| Compound | Theory | Remark | Energy of the pair of substitutional Cl and a vacancy on Mo sites above the most stable state of Cl there [eV] |
|---|---|---|---|
| grain boundary diffusion of Cl in bcc Mo along the Σ5(210)[001] symmetric tilt boundary | RPBE | the same calculation in r2SCAN missed its lab check; may depend on the cell's width | 0.66 |